formula; system; functional; remark; result
hydroxylated wurtzite ZnO(10-10), with 3.0 terminal OH, 3.0 bridging OH and 3.0 H2O per nm²; reaction O-H* + Hf(NEtMe)4 → O-Hf(NEtMe)3* + HNEtMe (first ligand exchange), 1.34 nm² cell; HSE06-D3(BJ)//r2SCAN+rVV10; not checked against measurements; "precursor-state adsorption energy before reaction (negative = bound) -1.40 eV; energy change on going from the separated reactants to the separated products -1.88 eV; reaction energy at the most stable site found, from separated reactants to separated products -1.95 eV; energy of the adsorbed products relative to the separated reactants, before desorption -1.57 eV"
bare W(110) versus amorphous SiO2 with 4.1 OH per nm²; "initial uptake of HfCl4 after the inhibitor butyltrihydroxysilane (100 Pa; a layer with a one-molecule gap in each cell wherever it stays), precursor at 10 Pa"; transition-state theory on r2SCAN+rVV10 (no better than guessing on published processes); "this method missed its lab check on sticking probabilities; first steps on ideal surfaces, not a film's selectivity; one patch of a glass that a learned potential made; the slab has a lower form; this approach missed its lab check on selectivity; uptake on SiO2 may be too high; uptake on W(110) is rough"; "base-10 logarithm of the uptake rate on W(110) relative to SiO2 at 150 °C -7.1; base-10 logarithm of the uptake rate on W(110) relative to SiO2 at 250 °C -6.8; base-10 logarithm of the uptake rate on W(110) relative to SiO2 at 350 °C -6.5"
non-crystalline InGaZnO4; reaction In-O + H2O → In-OH + H-O of one molecule with one In-O bond, at one 2.12 Å bond picked for a low transition state, with the attacked In bonded to 6 O, and the leaving O to 1 Zn and 2 In at angles of 116° and 138° to the bond; r2SCAN+rVV10; "a learned potential made the glass; other bonds change too; the attacked bond doesn't fully break"; "ZPE correction to the TS energy (relative to the gas-phase molecule and the empty glass) 0.01 eV; zero-point energy correction to the reaction energy (relative to the free gas and the empty glass) 0.12 eV"
Ni/Si-terminated NiSi(111): SiH3OC(CH3)(CHC(CH3)(O))* -> SiH2OC(CH3)(CHC(CH3)(O))* + H*; -; r2SCAN+rVV10//rev-vdW-DF2; "the same calculation in rev-vdW-DF2 missed its lab check; the barrier may be too low, as DFT didn't follow the whole path"; TS energy vs. gas-phase reactant -2.31 eV
O-site N dopant in amorphous InGaZnO (In/Ga/Zn = 2/2/1); at an O site originally bonded to Ga at 1.86 Å, In at 2.09 Å, In at 2.23 Å; r2SCAN meta-GGA; "a learned potential made the glass; not checked against measurements, and a related check on crystals missed; one site in one model; includes a lasting rearrangement of the glass"; transition level ε(+/-) measured from the VBM 0.83 eV
clean Ru(0001); "surface Ru atom (bonded to 9 Ru, and to C and Ru of the adsorbate; 0.1 Å above the adsorbate-free surface's top heavy atom; one of 2 alike) beside intact adsorbed RuCp2, coverage 0.99 per nm²"; r2SCAN+rVV10; "partly dissociated, with a bond stretched by over 18%; at best metastable, as a reacted form is lower"; "shortest Ru–Ru bond length 2.63 angstrom; longest Ru-Ru bond distance 2.77 angstrom; surface–adsorbate Ru–C bond length 2.14 angstrom; d(Ru–Ru) to the adsorbate 2.71 angstrom"
the gas-phase dissociative electron attachment e⁻ + Mg(OH)(OtBu) → Mg(OtBu) + OH⁻; -; r2SCAN-D4//ωB97X-D3(BJ); not checked against measurements; thermodynamic threshold energy at 0 K 2.81 eV
baddeleyite (ZrO2); Mg on the Zr site, charge -1, spin 1/2, about C1 symmetry, nucleus: O with 2 Zr at 1.99 to 2.02 Å and 1 Mg at 2.14 Å, 2.76 Å from the atom with the most spin; DD-PBE0 on HSE06 geometries; this charge is never the stable one; "isotropic ¹⁷O hyperfine constant A_iso -3.54 MHz; uniaxial hyperfine constant b of the oxygen-17 nucleus (A∥ = a + 2b) -4.63 MHz; ¹⁷O quadrupole coupling constant 1.10 MHz; spin-up minus spin-down electron count in the atom's Voronoi cell 0.025 electrons"
gas-phase reaction As(NMe2)3 + HF → AsF(NMe2)2 + HNMe2; -; transition-state theory on PBE0-D3(BJ); "not checked against measurements; the reactants first form a complex; the barrier from the reactants' complex may be much higher"; "log10 of the effective first-order rate constant in s⁻¹ for 100 Pa of coreactant at 200 °C 2.4; log10 of the effective first-order rate constant in s⁻¹ for 100 Pa of coreactant at 300 °C 2.5; log10 of the effective first-order rate constant in s⁻¹ for 100 Pa of coreactant at 400 °C 2.5"
amorphous Ga-Zn mixed oxide with a molar Ga-to-Zn ratio of 1:1; "O atom (bonded to 1 Ga and 2 Zn; 3.23 Å from the defect) at interstitial H (charge +1; as a hydroxyl; nearest metals Ga at 2.3 Å, Zn at 2.3 Å, Ga at 2.4 Å, Ga at 2.6 Å and Zn at 2.8 Å)"; HSE06 on r2SCAN geometries; "such values missed their lab check; a learned potential made the glass"; nuclear quadrupole coupling constant C_Q of ¹⁷O 5.42 MHz
single-atom I adsorbate on the Si termination of tetragonal MoSi2(112); -; detailed balance with unit sticking on rev-vdW-DF2; this method missed its lab check on binding energies; "log10 of the desorption rate constant in s⁻¹ at 200 °C -14.5; log10 of the desorption rate constant in s⁻¹ at 300 °C -9.6; log10 of the desorption rate constant in s⁻¹ at 400 °C -6.1"
amorphous oxide with a metal composition of In:Ga:Zn = 2:1:1; "O atom (neighbours Zn at 1.99 Å (which has 4 O), In at 2.08 Å (5 O), In at 2.08 Å (5 O); 2.75 Å from the defect) at an O vacancy (charge 0; the missing O was bonded to 1 In and 2 Ga; nearest metals Ga at 1.6 Å, Ga at 1.6 Å, In at 2.1 Å, Zn at 3.2 Å and In at 3.2 Å), 1 eV broadening, energy scale calibrated to ZnO's measured peak"; r2SCAN with a full core hole; "such values missed their lab check; a learned potential made the glass"; "photon energy at which the O K-edge absorption cross section first reaches 0.25 Mb 531.00 eV; O K-edge XAS centroid (528–548 eV) 537.87 eV; O K-edge XANES peak energy (peak 1 of 3) 532.0 eV; O K-edge photoabsorption peak location (no. 2 of 3) 535.2 eV; position of the 3rd of 3 oxygen K-edge X-ray absorption peaks 537.5 eV"